According to r2SCAN, Ba2Mg2SeS3 in No. 25 (+2% axial strain along [001] at fixed cross-section) has a calculated energy gap of 2.56 eV.